{"compound": "amorphous In-Ga-Zn oxide (In:Ga:Zn = 3:1:2)", "system": "metal atom (of those within 4 Å) whose 1s level changes most at an O vacancy (charge +2)", "method": "r²SCAN ΔSCF", "remark": "not checked against measurements; a learned potential made the glass; without the cell's charged background, about 0.2 eV higher per unit of positive charge; some sites aren't minima in HSE06; some sites include a lasting rearrangement of the glass", "In 3d core-level shift (CLS) averaged over 17 In sites and referenced to the mean In binding energy in the defect-free film [eV]": 0.44, "In 3d XPS binding-energy shift from the element's average in the defect-free film (lowest of 17 sites occupied by In) [eV]": -0.03, "In 3d chemical shift with respect to the average In 3d binding energy in the defect-free film, highest of 17 sites where that atom is indium [eV]": 0.84, "mean In 3d binding energy of the 11 sites bound to 5 O minus that of all In atoms in the defect-free film [eV]": 0.40}
{"compound": "amorphous multicomponent oxide with In, Ga and Zn cations in a mole ratio of 2:1:2", "system": "In atom (neighbours O at 2.06, 2.08, 2.10, 2.15 and 2.26 Å; nearest metal Zn at 3.05 Å; 2.67 Å from the defect) at interstitial H (charge +1; as a hydroxyl; nearest metals Zn at 2.5 Å, In at 2.6 Å, In at 2.7 Å, Zn at 2.9 Å and In at 3.1 Å)", "method": "HSE06 ΔSCF on r²SCAN geometries", "remark": "not checked against measurements; a learned potential made the glass; without the cell's charged background, about 0.2 eV higher per unit of positive charge", "EB(In 3d) − ⟨EB(In 3d, defect-free film)⟩ [eV]": 0.13}
{"compound": "amorphous ternary oxide containing indium and zinc in a mole ratio of 1 to 2", "system": "In atom (with a share of the trapped electrons; neighbours O at 2.16, 2.20, 2.21 and 2.39 Å; nearest metal Zn at 2.83 Å; 1.82 Å from the defect) at an O vacancy with one H 2.4 Å away (charge -1; as H on metal; the missing O was bonded to 2 In and 2 Zn; the metals nearest to the vacant site are In at 1.8 Å, Zn at 2.2 Å, In at 2.4 Å, Zn at 2.4 Å and Zn at 3.5 Å)", "method": "r²SCAN ΔSCF", "remark": "not checked against measurements; a learned potential made the glass; it may ionize in a larger cell; metals trap two of the electrons, and in HSE06 such forms are almost never as stable as charge +1; without the cell's charged background, about 0.2 eV higher per unit of positive charge", "EB(In 3d) − ⟨EB(In 3d, defect-free film)⟩ [eV]": -0.76}
{"compound": "non-crystalline InGaZnO4 formed by cooling at 3 kelvin per picosecond", "system": "In atom (with a share of the trapped electrons; neighbours O at 2.27, 2.31 and 2.37 Å; nearest metal Zn at 3.00 Å; 2.82 Å from the defect) at interstitial H (charge -1; as a hydroxyl; nearest metals Ga at 2.3 Å, Zn at 2.4 Å, Zn at 2.5 Å, Zn at 2.6 Å and In at 2.6 Å)", "method": "r²SCAN ΔSCF", "remark": "not checked against measurements; a learned potential made the glass; it may ionize in a larger cell; metals trap two of the electrons, and in HSE06 such forms are almost never as stable as charge +1; without the cell's charged background, about 0.2 eV higher per unit of positive charge", "EB(In 3d) − ⟨EB(In 3d, defect-free film)⟩ [eV]": -0.79}